DFT results

InSbTe in Pnma; G0W0@r2SCAN; electron complexity factor (G0W0) 2.4; smallest principal electron effective mass (G₀W₀) 0.12 m0; me* (G0W0, heaviest direction) 1.60 m0; assured G₀W₀ conduction-band complexity factor 2.4; assured electron density-of-states effective mass (G0W0) 0.52 m0
Zr2SrBaO6 in Cmmm; G0W0@r2SCAN; electron complexity factor (G0W0) 1.4; smallest principal electron effective mass (G₀W₀) 0.37 m0; me* (G0W0, heaviest direction) 1.75 m0; assured G₀W₀ conduction-band complexity factor 1.4; assured electron density-of-states effective mass (G0W0) 0.67 m0
pseudobrookite TiSc2O5; G0W0@r2SCAN; electron complexity factor (G0W0) 3.1; smallest principal electron effective mass (G₀W₀) 2.00 m0; me* (G0W0, heaviest direction) 19.72 m0; assured G₀W₀ conduction-band complexity factor 2.7; assured electron density-of-states effective mass (G0W0) 7.22 m0
SnTi2O6 in P-31m; G0W0@r2SCAN; electron complexity factor (G0W0) 2; smallest principal electron effective mass (G₀W₀) 0.74 m0; me* (G0W0, heaviest direction) 1.04 m0; assured G₀W₀ conduction-band complexity factor 2; assured electron density-of-states effective mass (G0W0) 1.28 m0
Li2ZnSiTe4 in I-42m; G0W0@r2SCAN; electron complexity factor (G0W0) 2.1; smallest principal electron effective mass (G₀W₀) 0.28 m0; me* (G0W0, heaviest direction) 0.34 m0; assured G₀W₀ conduction-band complexity factor 1.4; assured electron density-of-states effective mass (G0W0) 0.32 m0
natisite-type TiNa2GeO5; G0W0@r2SCAN; electron complexity factor (G0W0) 1.6; smallest principal electron effective mass (G₀W₀) 2.43 m0; me* (G0W0, heaviest direction) 8.44 m0; assured G₀W₀ conduction-band complexity factor 1.6; assured electron density-of-states effective mass (G0W0) 3.71 m0
Au2GeO3 in P212121; G0W0@r2SCAN; electron complexity factor (G0W0) 1.9; smallest principal electron effective mass (G₀W₀) 0.72 m0; assured G₀W₀ conduction-band complexity factor 1.9; assured electron density-of-states effective mass (G0W0) 1.82 m0
Sr4Nb2O9 in P63/m; G0W0@r2SCAN; electron complexity factor (G0W0) 0.8; smallest principal electron effective mass (G₀W₀) 1.98 m0; me* (G0W0, heaviest direction) 3.51 m0; assured G₀W₀ conduction-band complexity factor 0.8; assured electron density-of-states effective mass (G0W0) 1.97 m0